With r2SCAN shifted to the HSE06 gap + spin-orbit coupling, we obtain for C4H4O6Pb (P212121) a refractive index n along [100] at λ = 589 nm of 1.89, a RI at 589 nm (along b) of 1.86 and a refractive index n$_c$ at 589 nm of 1.80.